- ordered Hf0.25Zr0.25Ti0.5O2 (C222): LDA (remark: doubtful: the cell and its end members may not have kept one structure) energy of mixing from ZrTiO4 and HfTiO4 in the I-4m2 structure 0.636 meV/atom